Computed values

r²SCAN run on Zn3P2 in Ia-3 finished: energy of formation = -0.25 eV/atom; vs lab value: Zn3P2 (P42/nmc): formation enthalpy = -38 kcal/mol (298 K)
r²SCAN run on ThIr3B in No. 221 finished: energy of formation = -0.69 eV/atom
r2SCAN+D4 run on BiAsO3 in P21/c finished: energy of formation = -1.39 eV/atom
r²SCAN run on Y2Au3Al5 in Cmc21 finished: energy of formation = -0.72 eV/atom